First-principles data

When wurtzite GaN with 16.7% Gd on the cation sublattice ((0001) film, 0% biaxial strain, one Ga40Gd8N48 SQS) is calculated with r²SCAN+rVV10, the volume per cation site is 24.69 Å³, the c/a ratio is 1.601, the mean internal parameter u is 0.3814 and the mean in-plane stress (positive if tensile) is 0.0 GPa.
When Ta migration by the vacancy mechanism in Cu (Fm-3m) (path: the lowest for long-range travel, on Cu's site, paired with a vacancy of Cu) is calculated with r²SCAN (remark: a rival form or path lies close; the same calculation in PBEsol missed its lab check), the migration volume (positive if pressure raises the barrier) is -0.4 Å³, the slope of the migration barrier with tensile biaxial strain in the (111) plane (minimum over orientations) is -32 meV/%, the slope of the migration barrier with tensile biaxial strain in the (111) plane (maximum over orientations) is 44 meV/%, the slope of the migration barrier with tensile strain under uniaxial stress along [100] (minimum over orientations) is -71 meV/% and the slope of the migration barrier with tensile strain under uniaxial stress along [100] (maximum over orientations) is 37 meV/%.
We ran ωB97M-V//ωB97X-D3(BJ) on the O⁺ + Ni + 2e⁻ channel in the electron ionization of gas-phase NiO (remark: not checked against measurements; the double hybrid and the other functionals disagree) and found that its thermochemical threshold energy at 0 K is 17.43 eV.
We ran ωB97M-V//ωB97X-D3(BJ) on the gas-phase dissociative electron attachment e⁻ + C5Me5 → C10H14 (SMILES C=C1C(C)=C(C)C(C)=C1C) + H⁻ (parent molecule: pentamethylcyclopentadienyl radical) (remark: not checked against measurements) and found that its thermochemical threshold energy at 0 K is 1.45 eV.
We ran r²SCAN ΔSCF on r²SCAN+rVV10 geometries on a surface Si atom (bonded to 4 Ni, and to O of the adsorbate; 0.2 Å above the adsorbate-free surface's top heavy atom) beside intact adsorbed Co(CO)3(NO) on pristine (010) facet of Pnma NiSi (smallest lattice constant b) (coverage 0.89 × 10¹⁴ cm⁻²) (remark: its lab check passed, but had no case like this; the thin slab distorts; the surface is metastable, as it has a lower form; partly dissociated, with a bond stretched by over 18%; a bond of the surface opens) and found that its core-level Si 2p3/2 binding energy (from the Fermi level, calibrated to one measured line) is 100.00 eV, its core-level Si 2p3/2 binding-energy shift (relative to the substrate's own line) is 0.43 eV, its initial-state part of the Si 2p3/2 shift (relative to the substrate's own line) is 0.33 eV and its final-state (screening) part of the Si 2p3/2 shift (relative to the substrate's own line) is 0.10 eV.
We ran r²SCAN+rVV10 on single Ag atom on freestanding monolayer h-BN with a divacancy (TS for passing through the sheet) and found that its distance from the sheet's mid-plane is 0.00 Å, its Bader charge of Ag is 0.21 e, its Hirshfeld moment of Ag is 0.14 μB, its net spin moment is 1 μB, its shortest Ag-N distance is 2.03 Å and its shortest Ag-B distance is 2.04 Å.
We ran DD-PBE0 on a substitutional nitrogen impurity (N_O) in amorphous In-Ga-Zn-O of composition In:Ga:Zn = 2:1:2 (O site with Zn–O = 2.01 Å and In–O = 2.08, 2.19, 2.24 Å before defect formation) (remark: a learned potential made the glass; not checked against measurements, and a related check on crystals missed; a single hole may be bound too weakly; one site in one model) and found that its transition level below conduction band (+1/0) is 0.63 eV, its transition level below conduction band (0/-1) is 1.42 eV, its transition level above valence band (+1/0) is 2.60 eV and its transition level above valence band (0/-1) is 1.80 eV.
We ran r²SCAN+rVV10 on an inhibitor layer of pivalic acid (bound by tBuCOOH + NH2* → C5H9O2* + NH3) on amorphous Si3N4 film surface with NH2 and NH site densities of 4.3 and 4.3 nm⁻², respectively (in-plane cell area 1.16 nm²) (remark: this method missed its lab check on layers' densities and losses; one patch of a glass that a learned potential made; the slab has a lower form) and found that its saturation coverage (until sites run out or further molecules gain over 0.6 eV less than the first) is 3.4 molecules per nm².
When a C atom (bonded to 2 H and 2 C; one of 2 alike) of intact adsorbed 3-hexyne on Ru(0001), with a full layer of H in fcc hollows (coverage 0.99 per nm²) is calculated with r²SCAN ΔSCF on r²SCAN+rVV10 geometries (remark: not checked against measurements; at best metastable, as a reacted form is lower; a bond of the surface opens), the core-level C 1s binding-energy shift (relative to C bonded to 2 H and 2 C in gaseous hexyne, after adding the adsorbate-free surface's work function) is -1.78 eV, the initial-state part of the C 1s shift (relative to C bonded to 2 H and 2 C in gaseous hexyne, after adding the adsorbate-free surface's work function) is 0.58 eV and the final-state (screening) part of the C 1s shift (relative to C bonded to 2 H and 2 C in gaseous hexyne, after adding the adsorbate-free surface's work function) is -2.36 eV.
We ran DD-PBE0 on HSE06 geometries on scandium substituting for indium in bixbyite In2O3 (Ia-3) (charge +1, spin 1/2, on the In site with 6 O at a mean 2.19 Å, about C1 symmetry, nucleus: O with 4 In at 2.12 to 2.30 Å, 2.74 Å from the atom with the most spin) and found that its isotropic ¹⁷O hyperfine coupling a is -9.76 MHz, its axial ¹⁷O hyperfine coupling b (A∥ = a + 2b) is -17.0 MHz, its quadrupole coupling eQVzz/h of ¹⁷O is -1.78 MHz and its net spin on the atom (in its Voronoi cell) is 0.097 electrons.
We ran ωB97X-D3(BJ) on gaseous MoO2(SiH3)I (remark: a species has a lower, rearranged form) and found that its dipole moment is 2.09 D.
We ran HSE06 ΔSCF on r²SCAN+rVV10 geometries on an O atom (in C5H13O2Si; bonded to C and Si; accepting an H bond from O; one of 2 alike) of the adsorbed product of the step O-H* + Si(nPr)(OMe)3 → O-Si(nPr)(OMe)2* + MeOH on α-cristobalite SiO2(101) surface with 4.9 single silanol groups per nm² (coverage 0.61 × 10¹⁴ cm⁻²) (remark: not checked against measurements; the product may have lower forms) and found that its core-level O 1s binding-energy shift (relative to O bonded to C and Si in gaseous Si(nPr)(OMe)3) is 0.50 eV.
When the Pt_5 cluster on the clean wurtzite ZnO(10-10) surface (most stable structure located, not reacted with the substrate) is calculated with r²SCAN+rVV10 (remark: this method missed its lab check; rests on an intact structure that is metastable against reacting with the surface), the energy to detach one atom as an isolated adatom is 1.94 eV and the energy to split into adsorbed clusters of 3 and 2 atoms is 2.42 eV.
When an O atom (of a hydroxyl; neighbours Ga at 1.90 Å (which has 4 O), In at 2.30 Å (6 O); H at 0.971 Å; 0.97 Å from the defect) at interstitial H (charge -1; as a hydroxyl; nearest metals Ga at 2.4 Å, In at 2.6 Å, In at 2.6 Å, Zn at 3.0 Å and Ga at 3.2 Å) in amorphous InGaZnO4 quenched at 270 K/ps is calculated with r²SCAN ΔSCF (remark: a learned potential made the glass; it may ionize in a larger cell; metals trap two of the electrons, and in HSE06 such forms are almost never as stable as charge +1; includes a lasting rearrangement of the glass; without the cell's charged background, about 0.2 eV higher per unit of positive charge), the core-level O 1s binding-energy shift (relative to its element's mean in the defect-free film) is 1.56 eV.
We ran ωB97M-V//r²SCAN+rVV10 on a full inhibitor layer of trichloro(propyl)silane (bound by Si(nPr)Cl3 + H* → SiC3H7Cl2* + HCl) on amorphous Al2O3 with 7.2 OH per nm² (1.11 nm² cell, 2.7 molecules per nm²) (remark: r2SCAN+rVV10 missed its lab check on layers' densities and losses; one patch of a glass that a learned potential made; the slab has a lower form) and found that its mean reaction energy per molecule is -1.06 eV and its reaction energy of putting back the most weakly held molecule is -0.98 eV.
We ran r²SCAN+rVV10 on AlMe3 on the 2×1-reconstructed Si(100) surface, Br-terminated with one Br on each dimer atom (0.85 intact molecules per nm²) (remark: at best metastable, as a reacted form is lower in r2SCAN+rVV10) and found that its deformation energy of the surface is 0.01 eV, its deformation energy of the adsorbate is 0.02 eV, its interaction energy of the deformed adsorbate and surface is -0.47 eV and its nonlocal dispersion term of the adsorption energy is -0.26 eV.